According to HSE06 hybrid DFT, silicon-site rhodium (RhSi) in 3C-silicon carbide (3C phase, -1 charge state, spin-1 state, near-Cs symmetry) (remark: the ground state is unsure) has a combined contribution of all carbon atoms to the net spin magnetisation of 0.76 electrons, a combined contribution of all rhodium atoms to the net spin magnetisation of 0.64 electrons and a combined contribution of all silicon atoms to the net spin magnetisation of 0.60 electrons.